[r²SCAN] an O vacancy with added N near the interface of orthorhombic Hf0.5Zr0.5O2(100) on amorphous SiO2, 0.7 Å into the orthorhombic Hf0.5Zr0.5O2 from interface 1 (remark: one site in one model; shallow levels aren't counted; includes a wider rearrangement of the stack; its depth differs with its charge): favoured charge state with the Fermi level at the valence band edge of orthorhombic Hf0.5Zr0.5O2 = 4 e, lowest-energy charge state with the Fermi level at the conduction-band minimum of orthorhombic Hf0.5Zr0.5O2 = -1 e